hafnium oxide (HfO2) (space group Pca2_1, orthorhombic), pair made of Mg at the Hf position and Ta at the Hf position (Mg(Hf)–Ta(Hf)), charge -2, spin 1/2, about C1 symmetry, nucleus: Ta with 7 O at 1.94 to 2.40 Å, part of the defect and with the most spin by DD-PBE0 on HSE06 geometries (remark: transition-metal guests' couplings missed their lab check; the electron may be partly the host's own; the orbital term is left out, and may be large; the isotropic part lacks core polarization) → ¹⁸¹Ta anisotropic hyperfine parameter b (A∥ = a + 2b) -72.2 MHz